{"compound": "tetragonal Gd2CoAl4Si2", "space_group": "I4/mmm, no. 139", "method": "PET-OMat-S (machine-learned potential)", "compression modulus [GPa]": 89}
{"compound": "Ga2Si2O7", "space_group": "C2/m", "method": "PBEsol", "compression modulus [GPa]": 185}
{"compound": "monoclinic HfH2S2", "space_group": "C2/m, no. 12", "system": "fixed HfH2Se2 cell", "method": "rev-vdW-DF2", "compression modulus [GPa]": 11}
{"compound": "hexagonal Cd4ScAlO7", "space_group": "P63/mmc, no. 194", "method": "SevenNet-0 (machine-learned potential)", "compression modulus [GPa]": 117}
{"compound": "orthorhombic Ta4IrMg3", "space_group": "Pmmm, no. 47", "method": "SevenNet-0 (machine-learned potential)", "compression modulus [GPa]": 133}
{"compound": "trigonal Ru5Ni2Sn4", "space_group": "P3m1, no. 156", "method": "PET-OMat-S (machine-learned potential)", "compression modulus [GPa]": 170}
{"compound": "tetragonal Au5NiBi", "space_group": "P4/mmm, no. 123", "method": "PBEsol", "compression modulus [GPa]": 126}
{"compound": "kotulskite (PdTe)", "method": "optB88-vdW", "compression modulus [GPa]": 92}
{"compound": "GeSi4C2", "space_group": "R3m", "method": "PET-OMAD-S (machine-learned potential)", "compression modulus [GPa]": 121}
{"compound": "orthorhombic Nb6AgHg3", "space_group": "Amm2, no. 38", "method": "PET-OMat-S (machine-learned potential)", "compression modulus [GPa]": 112}
{"compound": "tetragonal Ca3Ga2O6", "space_group": "I4/mmm, no. 139", "method": "MACE-MPA-0 (machine-learned potential)", "compression modulus [GPa]": 125}
{"compound": "tetragonal MgScAg2", "space_group": "P4/mmm, no. 123", "method": "r²SCAN", "compression modulus [GPa]": 76}
{"compound": "trigonal Mg3SSe2", "space_group": "P3m1, no. 156", "method": "PET-OMAD-S+D3(BJ) (machine-learned potential)", "compression modulus [GPa]": 52}
{"compound": "orthorhombic ZrAl2N", "space_group": "Cmmm, no. 65", "system": "fixed ZrTi2N cell", "method": "PET-OMAD-S (machine-learned potential)", "compression modulus [GPa]": 105}
{"compound": "TiMo6Cr", "space_group": "Cmmm", "method": "r²SCAN", "compression modulus [GPa]": 251}
{"compound": "orthorhombic Ru6Zn5P", "space_group": "Immm, no. 71", "method": "PET-OMat-S (machine-learned potential)", "compression modulus [GPa]": 170}